- Hf at the Σ3 (111)[1-10] symmetric tilt grain boundary in fcc Cu, substituting for Cu 2.1 Å from the boundary plane, one solute atom per 0.66 nm²: DFT (r2SCAN) (remark: this method missed its lab check) solute binding energy relative to a substitutional site in bulk Cu, negative if bound 0.05 eV